First-principles data

compound; case; method; remark; threshold recoil energy [eV]; ratio of the threshold recoil energy to the frozen-atom removal energy
H-passivated Si(111) (one H per top Si) with 10.4 per nm² of supplementary H; recoil ejection of H from the surface, outward normal impulse on an outermost hydrogen atom bound to 1 surface silicon atom, 1.15 nm² simulation cell at 0 K; r2SCAN molecular dynamics; this method missed its lab check on differences between elements' cohesive energies; 3.71; 1.01